Simulation summary

Crystal, Space group, Case, Method, Result
AlBNP, "Pmc2₁, No. 26", "+3% (001) biaxial strain, out-of-plane dimension fixed", HSE06, calculated band gap 1.34 eV
chalcopyrite zinc silicon nitride, -, (110) in-plane biaxial strain of +2%, LDA, lowest optical phonon at the zone centre (negative if imaginary) 176.0 cm⁻¹